First-principles data

MgVAsO6 (P-31c) by r²SCAN shifted to the HSE06 gap -> optical absorption edge at 1 μm⁻¹ (direct transitions only) 3.01 eV, calculated onset energy in excess of the band gap E_g 0.20 eV, optical absorption edge at 10 μm⁻¹ (direct transitions only) 3.20 eV, direct absorption coefficient at 589 nm 0.00 per μm, η_max of an ideal 0.5 μm thick solar cell (direct transitions only) 4.2 %
K3TmV2O8 (P-3m1) by r²SCAN shifted to the HSE06 gap (remark: 4f levels left out) -> optical absorption edge at 1 μm⁻¹ (direct transitions only) 5.09 eV, calculated onset energy in excess of the band gap E_g 0.11 eV, optical absorption edge at 10 μm⁻¹ (direct transitions only) 5.38 eV, direct absorption coefficient at 589 nm 0.00 per μm, η_max of an ideal 0.5 μm thick solar cell (direct transitions only) 0.0 %
C18H12O4S4 (P-1) by r²SCAN+rVV10 shifted to the HSE06 gap -> optical absorption edge at 1 μm⁻¹ (direct transitions only) 3.17 eV, calculated onset energy in excess of the band gap E_g 0.21 eV, optical absorption edge at 10 μm⁻¹ (direct transitions only) 3.21 eV, direct absorption coefficient at 589 nm 0.00 per μm, η_max of an ideal 0.5 μm thick solar cell (direct transitions only) 2.7 %
SmPS4 (I4_1/acd) by r²SCAN shifted to the HSE06 gap (remark: 4f levels left out) -> optical absorption edge at 1 μm⁻¹ (direct transitions only) 3.30 eV, calculated onset energy in excess of the band gap E_g 0.04 eV, optical absorption edge at 10 μm⁻¹ (direct transitions only) 4.06 eV, direct absorption coefficient at 589 nm 0.00 per μm, η_max of an ideal 0.5 μm thick solar cell (direct transitions only) 2.1 %
CuMn2(PO4)2 (P-1) by r²SCAN+U shifted to the HSE06 gap -> optical absorption edge at 1 μm⁻¹ (direct transitions only) 2.79 eV, calculated onset energy in excess of the band gap E_g 0.05 eV, optical absorption edge at 10 μm⁻¹ (direct transitions only) 2.91 eV, direct absorption coefficient at 589 nm 0.00 per μm, η_max of an ideal 0.5 μm thick solar cell (direct transitions only) 6.9 %
CaV(AsO4)2 (C2/m) by r²SCAN+U shifted to the HSE06 gap -> optical absorption edge at 1 μm⁻¹ (direct transitions only) 3.33 eV, calculated onset energy in excess of the band gap E_g 0.17 eV, optical absorption edge at 10 μm⁻¹ (direct transitions only) 4.37 eV, direct absorption coefficient at 589 nm 0.00 per μm, η_max of an ideal 0.5 μm thick solar cell (direct transitions only) 1.3 %
RbTl2Br3 (Immm) by r²SCAN shifted to the HSE06 gap+SOC -> optical absorption edge at 1 μm⁻¹ (direct transitions only) 3.34 eV, calculated onset energy in excess of the band gap E_g 0.01 eV, optical absorption edge at 10 μm⁻¹ (direct transitions only) 3.65 eV, direct absorption coefficient at 589 nm 0.00 per μm, η_max of an ideal 0.5 μm thick solar cell (direct transitions only) 2.0 %
C10H17N3O5 (P-1) by r²SCAN+rVV10 shifted to the HSE06 gap -> optical absorption edge at 1 μm⁻¹ (direct transitions only) 4.67 eV, calculated onset energy in excess of the band gap E_g 0.03 eV, optical absorption edge at 10 μm⁻¹ (direct transitions only) 4.85 eV, direct absorption coefficient at 589 nm 0.00 per μm, η_max of an ideal 0.5 μm thick solar cell (direct transitions only) 0.0 %
BaBi2Nb2O9 (Cmc2_1) by r²SCAN shifted to the HSE06 gap -> optical absorption edge at 1 μm⁻¹ (direct transitions only) 4.49 eV, calculated onset energy in excess of the band gap E_g 0.87 eV, optical absorption edge at 10 μm⁻¹ (direct transitions only) 4.87 eV, direct absorption coefficient at 589 nm 0.00 per μm, η_max of an ideal 0.5 μm thick solar cell (direct transitions only) 0.0 %
LiTlPb2Cl6 (R3) by r²SCAN shifted to the HSE06 gap+SOC -> optical absorption edge at 1 μm⁻¹ (direct transitions only) 3.22 eV, calculated onset energy in excess of the band gap E_g 0.04 eV, optical absorption edge at 10 μm⁻¹ (direct transitions only) 3.74 eV, direct absorption coefficient at 589 nm 0.00 per μm, η_max of an ideal 0.5 μm thick solar cell (direct transitions only) 2.5 %
CmHAt2 (P63/mmc) by r²SCAN+rVV10 shifted to the HSE06 gap -> optical absorption edge at 1 μm⁻¹ (direct transitions only) 3.51 eV, calculated onset energy in excess of the band gap E_g 0.16 eV, optical absorption edge at 10 μm⁻¹ (direct transitions only) 3.80 eV, direct absorption coefficient at 589 nm 0.00 per μm, η_max of an ideal 0.5 μm thick solar cell (direct transitions only) 1.3 %
α-CsSO2F (Pnma) by r²SCAN shifted to the HSE06 gap -> optical absorption edge at 1 μm⁻¹ (direct transitions only) 6.20 eV, calculated onset energy in excess of the band gap E_g 0.02 eV, optical absorption edge at 10 μm⁻¹ (direct transitions only) 6.31 eV, direct absorption coefficient at 589 nm 0.00 per μm, η_max of an ideal 0.5 μm thick solar cell (direct transitions only) 0.0 %
C10H8N2O2 (Pc) by r²SCAN+rVV10 shifted to the HSE06 gap -> optical absorption edge at 1 μm⁻¹ (direct transitions only) 4.08 eV, calculated onset energy in excess of the band gap E_g 0.01 eV, optical absorption edge at 10 μm⁻¹ (direct transitions only) 4.15 eV, direct absorption coefficient at 589 nm 0.00 per μm, η_max of an ideal 0.5 μm thick solar cell (direct transitions only) 0.0 %
Nd3SbO7 (Cmcm) by r²SCAN shifted to the HSE06 gap (remark: 4f levels left out) -> optical absorption edge at 1 μm⁻¹ (direct transitions only) 5.00 eV, calculated onset energy in excess of the band gap E_g 0.55 eV, optical absorption edge at 10 μm⁻¹ (direct transitions only) 5.71 eV, direct absorption coefficient at 589 nm 0.00 per μm, η_max of an ideal 0.5 μm thick solar cell (direct transitions only) 0.0 %
MnV(PO4)2(OH)2 (P-1) by r²SCAN+U shifted to the HSE06 gap -> optical absorption edge at 1 μm⁻¹ (direct transitions only) 3.01 eV, calculated onset energy in excess of the band gap E_g 0.25 eV, optical absorption edge at 10 μm⁻¹ (direct transitions only) 3.63 eV, direct absorption coefficient at 589 nm 0.00 per μm, η_max of an ideal 0.5 μm thick solar cell (direct transitions only) 4.5 %
LiU3O8 (Amm2) by r²SCAN+U shifted to the HSE06 gap -> optical absorption edge at 1 μm⁻¹ (direct transitions only) 3.67 eV, calculated onset energy in excess of the band gap E_g 0.22 eV, optical absorption edge at 10 μm⁻¹ (direct transitions only) 4.53 eV, direct absorption coefficient at 589 nm 0.00 per μm, η_max of an ideal 0.5 μm thick solar cell (direct transitions only) 0.8 %
FrEuO2 (P63/mmc) by r²SCAN shifted to the HSE06 gap -> optical absorption edge at 1 μm⁻¹ (direct transitions only) 3.40 eV, calculated onset energy in excess of the band gap E_g 0.38 eV, optical absorption edge at 10 μm⁻¹ (direct transitions only) 3.68 eV, direct absorption coefficient at 589 nm 0.00 per μm, η_max of an ideal 0.5 μm thick solar cell (direct transitions only) 1.4 %
C12H10Cl2N4Zn (C2/c) by r²SCAN+rVV10 shifted to the HSE06 gap -> optical absorption edge at 1 μm⁻¹ (direct transitions only) 4.48 eV, calculated onset energy in excess of the band gap E_g 0.09 eV, optical absorption edge at 10 μm⁻¹ (direct transitions only) 4.51 eV, direct absorption coefficient at 589 nm 0.00 per μm, η_max of an ideal 0.5 μm thick solar cell (direct transitions only) 0.0 %
RbKCoBr4 (P2_1/m) by r²SCAN+U+rVV10 shifted to the HSE06 gap -> optical absorption edge at 1 μm⁻¹ (direct transitions only) 4.32 eV, calculated onset energy in excess of the band gap E_g 0.08 eV, optical absorption edge at 10 μm⁻¹ (direct transitions only) 4.48 eV, direct absorption coefficient at 589 nm 0.00 per μm, η_max of an ideal 0.5 μm thick solar cell (direct transitions only) 0.0 %
NiAs2O6 (P-31m) by r²SCAN+U shifted to the HSE06 gap -> optical absorption edge at 1 μm⁻¹ (direct transitions only) 5.07 eV, calculated onset energy in excess of the band gap E_g 0.43 eV, optical absorption edge at 10 μm⁻¹ (direct transitions only) 5.60 eV, direct absorption coefficient at 589 nm 0.00 per μm, η_max of an ideal 0.5 μm thick solar cell (direct transitions only) 0.0 %
C13H10ClNO (P-1) by r²SCAN+rVV10 shifted to the HSE06 gap -> optical absorption edge at 1 μm⁻¹ (direct transitions only) 4.07 eV, calculated onset energy in excess of the band gap E_g 0.05 eV, optical absorption edge at 10 μm⁻¹ (direct transitions only) 4.12 eV, direct absorption coefficient at 589 nm 0.00 per μm, η_max of an ideal 0.5 μm thick solar cell (direct transitions only) 0.0 %
CaLaF5 (C2/c) by r²SCAN shifted to the HSE06 gap -> optical absorption edge at 1 μm⁻¹ (direct transitions only) 9.06 eV, calculated onset energy in excess of the band gap E_g 0.03 eV, optical absorption edge at 10 μm⁻¹ (direct transitions only) 9.26 eV, direct absorption coefficient at 589 nm 0.00 per μm, η_max of an ideal 0.5 μm thick solar cell (direct transitions only) 0.0 %
K8I3BrCl4 (R-3m) by r²SCAN shifted to the HSE06 gap+SOC -> optical absorption edge at 1 μm⁻¹ (direct transitions only) 4.98 eV, calculated onset energy in excess of the band gap E_g 0.24 eV, optical absorption edge at 10 μm⁻¹ (direct transitions only) 6.23 eV, direct absorption coefficient at 589 nm 0.00 per μm, η_max of an ideal 0.5 μm thick solar cell (direct transitions only) 0.0 %
TiSi2O6 (Pbca) by r²SCAN shifted to the HSE06 gap -> optical absorption edge at 1 μm⁻¹ (direct transitions only) 6.07 eV, calculated onset energy in excess of the band gap E_g 0.10 eV, optical absorption edge at 10 μm⁻¹ (direct transitions only) 6.19 eV, direct absorption coefficient at 589 nm 0.00 per μm, η_max of an ideal 0.5 μm thick solar cell (direct transitions only) 0.0 %